{"compound": "ZnAu3V2", "space_group": "P4/mmm, No. 123", "method": "r2SCAN", "remark": "not the ground state; doubtful", "density [g/cm³]": 13.59, "mean distance to the nearest neighbour [Å]": 2.769, "lattice constant a [Å]": 2.834, "lattice constant c [Å]": 11.53, "mean distance from the Au site to its 12 nearest neighbours [Å]": 2.796}
{"compound": "PbCu2BeSe4", "space_group": "I-42m, No. 121", "method": "PET-OMAD-S (machine-learned potential)", "formation energy [eV/atom]": -0.31}
{"compound": "MoGd2O2", "space_group": "I4/mmm, No. 139", "system": "+2% uniaxial deformation along [001]", "method": "PBEsol", "mean transverse strain [%]": -0.553}
{"compound": "Si2H2Cl4", "space_group": "P2_1/c, No. 14", "system": "at p = 4 GPa", "method": "BLYP+D3(BJ)", "volume [Å³/atom]": 18.1}
{"compound": "SnNiCu2", "space_group": "R3m, No. 160", "system": "at p = 10 GPa", "method": "PBEsol", "calculated band gap [eV]": 0.00}
{"compound": "tetragonal LaOF", "space_group": "P4/nmm", "method": "PBEsol", "remark": "without LO-TO splitting", "highest zone-center phonon [cm-1]": 487}
{"compound": "TaVSe4", "space_group": "P2/c, No. 13", "method": "PBEsol", "magnetic moment [μB/atom]": 0.14}
{"compound": "Ge2SSe", "space_group": "Pmn2_1, No. 31", "system": "(010) plane strained biaxially by +1.6%", "method": "r²SCAN+rVV10", "remark": "doubtful", "electron effective mass [m_e]": 0.31}
{"compound": "AlRu4Nb2Ti", "space_group": "R-3m, No. 166", "system": "(0001) plane strained biaxially by +1%", "method": "r²SCAN+D3(BJ)-ATM", "density of states within about 0.2 eV of the Fermi level [states/eV per atom]": 0.381, "energy relative to the unstrained cell [meV/atom]": 3.760, "mean in-plane stress, positive in tension [GPa]": 4.064}
{"compound": "Fe7Rh", "space_group": "Fm-3m, No. 225", "method": "LDA", "magnetic moment [μB/atom]": 2.11}
{"compound": "MgAlInSnO6", "space_group": "R3", "method": "MACE-MPA-0 (machine-learned potential)", "volume [Å³/atom]": 11.3}
{"compound": "HfPbS3", "space_group": "Pm-3m, No. 221", "method": "LDA (VWN)", "remark": "doubtful", "hole mass (harmonic mean over directions) [m_e]": 0.767}
{"compound": "Sc2MnGeO6", "space_group": "R3", "method": "HSE06", "calculated band gap [eV]": 3.94}
{"compound": "WMoO6", "space_group": "P3m1", "system": "P3m1 order with 33% unlike pairs", "method": "HSE06", "energy relative to the R3m order [meV/atom]": -0.688}
{"compound": "NiRu6Al", "space_group": "P4/mmm", "method": "r2SCAN", "elastic constant C33 [GPa]": 400.4, "elastic constant C44 [GPa]": 155.3, "Poisson's ratio (Hill average)": 0.311, "longitudinal speed of sound in a polycrystal [km/s]": 6.416, "transverse speed of sound in a polycrystal [km/s]": 3.358, "elastic Debye temperature [K]": 472.8}
{"compound": "MnSc2TeO8", "space_group": "Cmmm, No. 65", "system": "alternating spin-up and spin-down (110) planes", "method": "PBEsol", "onset of strong absorption (10 per μm) [eV]": 2.488, "reflectance at 589 nm [%]": 23.65, "refractive index at 589 nm": 2.839, "extinction coefficient at 589 nm": 0.369, "refractive index at 193 nm": 1.823, "extinction coefficient at 193 nm": 1.353}